DFT results

According to the study of a defect (r2SCAN, against HSE06's band edges), an aluminum-for-silicon substitution in Ag2CdSiTeS3 (No. 8) has a defect formation energy (DFE) with EF at the center of the band gap, under defect-favoring growth conditions of 0.17 eV.

According to the study of a defect (r2SCAN, against HSE06's band edges), an interstitial oxygen atom in Ga3AlP4 (No. 121) has a defect formation energy (DFE) with EF at the center of the band gap, under defect-favoring growth conditions of 2.53 eV and a formation energy of the interstitial with the Fermi level at midgap, referenced to the pure element of -1.99 eV.